First-principles data

Within r²SCAN, Yb2IrIn8 (P4/mmm) is found to have a mean on-site force constant Φii of Yb of 89 N/m, a mean on-site force constant Φii of Ir of 154 N/m and a mean on-site force constant Φii of In of 80 N/m.
Within r²SCAN, Ca2Hf3S8 (C2/m) is found to have a mean on-site force constant Φii of Ca of 74 N/m, a mean on-site force constant Φii of Hf of 185 N/m and a mean on-site force constant Φii of S of 124 N/m.
Al2 Ca3 O18 Se6 (R3̄c) was studied in r²SCAN, where its mean on-site force constant Φii of Ca equals 103 N/m, its mean on-site force constant Φii of Al equals 283 N/m, its mean on-site force constant Φii of Se equals 568 N/m and its mean on-site force constant Φii of O equals 247 N/m.
Suzuki-type Li₆MgBr₈ (Fm3̄m) was studied in r²SCAN, where its mean on-site force constant Φii of Li equals 19 N/m, its mean on-site force constant Φii of Mg equals 78 N/m and its mean on-site force constant Φii of Br equals 48 N/m.